First-principles data

ordered Hf$_{1.5}$Zr$_{0.5}$N (space group C2/m, no. 12), F at the N position (F$_{N}$) (next to 4 Hf and 2 Zr), 1 in 12; SOGGA (remark: doubtful: it includes the strain energy of another functional's geometry); substitution energy E$_{sub}$ 0.78 eV